Computed values

| crystal | case | functional | remark | dissociation energy at 0 K [eV] |
|---|---|---|---|---|
| dissociation of gas-phase GaF2Cl⁺ into GaFCl⁺ and F | - | ωB97M-V//ωB97X-D3(BJ) | not checked against measurements | 1.54 |
| gas-phase dissociation CH2=C=O⁻ → CHCO + H⁻ | parent molecule: ketene | ωB97M-V//ωB97X-D3(BJ) | not checked against measurements; the ion is at best metastable | 3.40 |
| F atom loss from gas-phase GeH2FCl⁻ to give GeH2Cl⁻ | - | ωB97M-V//ωB97X-D3(BJ) | not checked against measurements | 3.66 |
| the gas-phase dissociation SnCl4(NH3)⁻ → SnCl3(NH3)⁻ (as loosely held pieces) + Cl | - | ωB97M-V//ωB97X-D3(BJ) | not checked against measurements | 1.90 |
| gas-phase dissociation AlCl(NHtBu)⁺ (rearranged) → Al(NHtBu) + Cl⁺ | - | ωB97M-V//ωB97X-D3(BJ) | not checked against measurements | 9.78 |
| the gas-phase dissociation SiH3Me⁺ → SiH3⁺ + CH3 | - | ωB97M-V//ωB97X-D3(BJ) | not checked against measurements | 1.37 |
| the gas-phase dissociation HfCl3(SMe)⁺ → HfCl2(SMe) + Cl⁺ | - | ωB97M-V//ωB97X-D3(BJ) | not checked against measurements | 9.08 |
| the gas-phase dissociation TeH(vinyl)⁺ → Te(vinyl)⁺ + H | - | ωB97M-V//ωB97X-D3(BJ) | not checked against measurements | 2.72 |